Calculations on Al(CH3)3 adsorbed on the CH3-precovered (7.5 nm⁻²), Al/Ni-terminated NiAl(110) surface (A = 0.94 nm²) with rev-vdW-DF2 yield a longest Al-C bond length within the adsorbate of 1.99 Å. With rev-vdW-DF2, we obtain for adsorbed Al(C2H5)2I on Al/Sc-terminated Al3Sc(111) (remark: an adsorbate has partly split; some starts fell apart, so it may be short-lived) a longest Al-C bond length within the adsorbate of 2.01 Å, a longest C-C bond length within the adsorbate of 1.54 Å and a Al-I bond length within the adsorbate of 3.08 Å.